Simulation summary

Task: estimate the r²SCAN+rVV10 result for intermetallic Zr3CuAu5Al3 [Imm2, orthorhombic].
Answer: average volume per atom 17.3 Å^3/atom

Q: What does GGA-PBEsol give for intermetallic VMo2 [I4/mmm, tetragonal]?
A: The average volume per atom is 14.5 Å^3/atom.

Q: What does GGA-PBEsol give for Ti6Nb2PdPt3 [I4mm]?
A: The average volume per atom is 15.7 Å^3/atom.

Task: estimate the r²SCAN+SOC result for ZnMg2Se2Te [I-4m2, tetragonal].
Answer: average volume per atom 27.3 Å^3/atom

Task: estimate the PET-OMat-S (machine-learned potential) result for intermetallic CoPdSn2 [P-3m1, trigonal].
Answer: average volume per atom 18.9 Å^3/atom

Task: estimate the LDA result for cesium gold arsenide (Cs2AuAs) [Cmcm, orthorhombic] ((001) in-plane biaxial strain of -1.5%) (remark: doubtful: it relaxed to a cell whose proportions differ from the given one's by over 8%).
Answer: average volume per atom 31.4 Å^3/atom

Q: What does PET-OMat-S (machine-learned potential) give for intermetallic V3Zn6Al2Ga [C2/m, monoclinic]?
A: The average volume per atom is 14.2 Å^3/atom.

Q: What does vdW-DF3-opt2 give for hexagonal niobium diboride?
A: The average volume per atom is 9.2 Å^3/atom.